Calculated properties

PBEsol on HSE06 geometries gives the Al_Hf–Ti_Hf center in monoclinic hafnia (charge 0, spin 1/2, about C1 symmetry, nucleus: Ti with 7 O at 1.89 to 2.31 Å, part of the defect, 2.24 Å from the atom with the most spin) (remark: a lower, rearranged state exists) a net spin on the atom (in its Voronoi cell) of -0.022 electrons.